Ruddlesden-Popper Ba2PbO4 in I4/mmm by PBE (remark: without LO-TO splitting) -> top optical phonon 519 cm⁻¹